At the r2SCAN+rVV10 shifted to the HSE06 gap level, AlNSCl₃ (space group P2₁/c) shows a static refractive index n(0) of 1.83, a high-frequency relative permittivity of 3.36, a refractive index at 589 nm of 1.90, a Δn(λ → ∞) of 0.231, a birefringence at 589 nm of 0.293 and an Abbe no. of 15.
At the r2SCAN+rVV10 shifted to the HSE06 gap level, K₂HgPaI₆ (space group R3) shows a static refractive index n(0) of 1.80, a high-frequency relative permittivity of 3.25, a refractive index at 589 nm of 1.85, a Δn(λ → ∞) of 0.015, a birefringence at 589 nm of 0.018 and an Abbe no. of 25.
According to r2SCAN shifted to the HSE06 gap, KBa₄(BO₃)₃ (space group Ama2) has a static refractive index n(0) of 1.74, a high-frequency relative permittivity of 3.02, a refractive index at 589 nm of 1.76, a Δn(λ → ∞) of 0.025, a birefringence at 589 nm of 0.026 and an Abbe no. of 53.
According to r2SCAN+rVV10 shifted to the HSE06 gap, Rb₄BeAs₂ (space group R-3m) has a static refractive index n(0) of 2.18, a high-frequency relative permittivity of 4.74, a refractive index at 589 nm of 2.52, a Δn(λ → ∞) of 0.269, a birefringence at 589 nm of 0.459 and a direct absorption onset at α = 1 μm⁻¹ of 2.33 eV.
According to r2SCAN+U shifted to the HSE06 gap, BaPr₂NiO₅ (space group Immm) has a static refractive index n(0) of 2.06, a high-frequency relative permittivity of 4.24, a refractive index at 589 nm of 2.11, a Δn(λ → ∞) of 0.045, a birefringence at 589 nm of 0.049 and an Abbe no. of 31.
According to r2SCAN shifted to the HSE06 gap, SrCu₂S₂ (space group I4₁/amd) has a static refractive index n(0) of 2.30, a high-frequency relative permittivity of 5.28, a refractive index at 589 nm of 2.44, a Δn(λ → ∞) of 0.006, a birefringence at 589 nm of 0.008 and an Abbe no. of 11.
According to r2SCAN shifted to the HSE06 gap, Li3Sc3ZrSe8 (space group R-3m) has a static refractive index n(0) of 2.73, a high-frequency relative permittivity of 7.46, a refractive index at 589 nm of 3.15, a Δn(λ → ∞) of 0.274, a birefringence at 589 nm of 0.527 and a direct absorption onset at α = 1 μm⁻¹ of 1.89 eV.
At the r2SCAN shifted to the HSE06 gap level, RbFeNbS3 (space group P21/m) shows a static refractive index n(0) of 3.37, a high-frequency relative permittivity of 11.4, a refractive index at 589 nm of 2.87, a Δn(λ → ∞) of 1.356, a birefringence at 589 nm of 0.168 and a direct absorption onset at α = 1 μm⁻¹ of 0.77 eV.
According to r2SCAN+rVV10 shifted to the HSE06 gap, TlHgIBr₂ (space group P2₁/m) has a static refractive index n(0) of 2.23, a high-frequency relative permittivity of 4.96, a refractive index at 589 nm of 2.37, a Δn(λ → ∞) of 0.243, a birefringence at 589 nm of 0.306 and an Abbe no. of 11.
At the r2SCAN+rVV10 shifted to the HSE06 gap level, PuO2(NO3) (space group Imm2) shows a static refractive index n(0) of 1.78, a high-frequency relative permittivity of 3.18, a refractive index at 589 nm of 1.82, a Δn(λ → ∞) of 0.121, a birefringence at 589 nm of 0.104 and an Abbe no. of 26.
According to r2SCAN+rVV10 shifted to the HSE06 gap, Tl2Cr2GeSe6 (space group C2/m) has a static refractive index n(0) of 3.46, a high-frequency relative permittivity of 12.0, a refractive index at 589 nm of 3.95, a Δn(λ → ∞) of 0.147, a birefringence at 589 nm of 0.295 and a direct absorption onset at α = 1 μm⁻¹ of 0.93 eV.
According to r2SCAN+rVV10 shifted to the HSE06 gap, CuAsCl (space group R-3m) has a static refractive index n(0) of 2.99, a high-frequency relative permittivity of 8.95, a refractive index at 589 nm of 2.84, a Δn(λ → ∞) of 0.162, a birefringence at 589 nm of 0.731 and a direct absorption onset at α = 1 μm⁻¹ of 1.09 eV.
At the r2SCAN+rVV10 shifted to the HSE06 gap level, CsNa₂PS₄ (space group I-42m) shows a static refractive index n(0) of 1.93, a high-frequency relative permittivity of 3.71, a refractive index at 589 nm of 1.98, a Δn(λ → ∞) of 0.012, a birefringence at 589 nm of 0.012 and an Abbe no. of 25.
According to r2SCAN shifted to the HSE06 gap, ZrO₂ (space group Pca2₁) has a static refractive index n(0) of 2.15, a high-frequency relative permittivity of 4.60, a refractive index at 589 nm of 2.19, a Δn(λ → ∞) of 0.064, a birefringence at 589 nm of 0.069 and an Abbe no. of 40. When ZrO2 (baddeleyite, P21/c) is measured, the size of the birefringence is 0.07 (greatest minus least index). When ZrO2 (phase not stated) is measured, the refractive index is 2.05 (at 525 nm, approximate, for 500-550 nm) and the electronic permittivity is 4.8 (refractive index squared).
At the r2SCAN shifted to the HSE06 gap level, Ba₅Ta₂O₁₀ (space group Cmc2₁) shows a static refractive index n(0) of 1.96, a high-frequency relative permittivity of 3.86, a refractive index at 589 nm of 2.00, a Δn(λ → ∞) of 0.022, a birefringence at 589 nm of 0.022 and an Abbe no. of 35.
According to r2SCAN+rVV10 shifted to the HSE06 gap, EuAl₂Se₂S₂ (space group Cccm) has a static refractive index n(0) of 2.12, a high-frequency relative permittivity of 4.51, a refractive index at 589 nm of 2.18, a Δn(λ → ∞) of 0.071, a birefringence at 589 nm of 0.073 and an Abbe no. of 25.
According to r2SCAN+rVV10 shifted to the HSE06 gap, TlPb₂Cl₅ (space group P2₁/c) has a static refractive index n(0) of 2.17, a high-frequency relative permittivity of 4.70, a refractive index at 589 nm of 2.25, a Δn(λ → ∞) of 0.030, a birefringence at 589 nm of 0.033 and an Abbe no. of 20.
According to r2SCAN shifted to the HSE06 gap, Na₂HfS₃ (space group C2/m) has a static refractive index n(0) of 2.33, a high-frequency relative permittivity of 5.43, a refractive index at 589 nm of 2.48, a Δn(λ → ∞) of 0.120, a birefringence at 589 nm of 0.166 and an Abbe no. of 11.
At the r2SCAN+rVV10 shifted to the HSE06 gap level, Cu₂CdSnTe₄ (space group I-42m) shows a static refractive index n(0) of 3.45, a high-frequency relative permittivity of 11.9, a refractive index at 589 nm of 2.92, a Δn(λ → ∞) of 0.201, a birefringence at 589 nm of 0.051 and a direct absorption onset at α = 1 μm⁻¹ of 0.74 eV.
At the r2SCAN+rVV10 shifted to the HSE06 gap level, Na₂TlInCl₆ (space group R3) shows a static refractive index n(0) of 1.78, a high-frequency relative permittivity of 3.17, a refractive index at 589 nm of 1.82, a Δn(λ → ∞) of 0.011, a birefringence at 589 nm of 0.011 and an Abbe no. of 28.
At the r2SCAN+U shifted to the HSE06 gap level, LiTl2MoF6 (space group Fm-3m) shows a static refractive index n(0) of 1.86, a high-frequency relative permittivity of 3.44, a refractive index at 589 nm of 1.90, an Abbe no. of 28, a direct absorption onset at α = 1 μm⁻¹ of 4.66 eV and a theoretical energy difference ΔE (absorption onset minus band gap) of 1.21 eV.
At the r2SCAN+rVV10 shifted to the HSE06 gap level, V₂Mo₂O₁₁ (space group R-3m) shows a static refractive index n(0) of 2.62, a high-frequency relative permittivity of 6.85, a refractive index at 589 nm of 3.25, a Δn(λ → ∞) of 0.027, a birefringence at 589 nm of 0.144 and a direct absorption onset at α = 1 μm⁻¹ of 1.96 eV.
At the r2SCAN shifted to the HSE06 gap level, K₃PaF₈ (space group I4/mmm) shows a static refractive index n(0) of 1.47, a high-frequency relative permittivity of 2.17, a refractive index at 589 nm of 1.49, a Δn(λ → ∞) of 0.001, a birefringence at 589 nm of 0.001 and an Abbe no. of 64.
According to r2SCAN shifted to the HSE06 gap, Rb₂PdTe₃O₁₂ (space group R-3m) has a static refractive index n(0) of 2.03, a high-frequency relative permittivity of 4.11, a refractive index at 589 nm of 2.11, a Δn(λ → ∞) of 0.034, a birefringence at 589 nm of 0.049 and an Abbe no. of 15.